We ran a collision-limit estimate on r2SCAN-D4//PBE0-D3(BJ) on the gas-phase reaction MoI3 → MoI2 + I (remark: not checked against measurements) and found that its log10 of an upper bound on the high-pressure rate constant in s⁻¹ at 200 °C is -11.3, its log10 of an upper bound on the high-pressure rate constant in s⁻¹ at 300 °C is -6.3 and its log10 of an upper bound on the high-pressure rate constant in s⁻¹ at 400 °C is -2.9.